DFT results

Formula & Symmetry & Case & Method & PBEsol rms displacement of Cs along one axis at 298 K [Å] \\
\hline
IrTlCs$_{2}$Br$_{6}$ & No. 225 & element: Cs & PBEsol, harmonic & 0.234 \\